DFT results

Q: What does ωB97X-D3(BJ) give for gaseous As(NCO)3⁻ (doublet, anion of: tris(isocyanato)arsine)?
A: The shortest As-N distance (center to ligand) is 1.849 Å, the longest As-N distance (center to ligand) is 2.197 Å, the smallest N-As-N angle is 86 degrees and the largest N-As-N angle is 172 degrees.